First-principles data

crystal	system	method	remark	energy referenced to the polar state [meV per 4-atom cell]
SnS-type SnSiSeTe monolayer with Si and Te on top and Sn and Se on the bottom	in a form that is relaxed from a start with the two planes slid opposite ways, and the metals close together between the chalcogens, on the polar form's lattice	DFT-LDA	not checked against measurements; the gap closes, so it's sensitive to the k-mesh	-6.79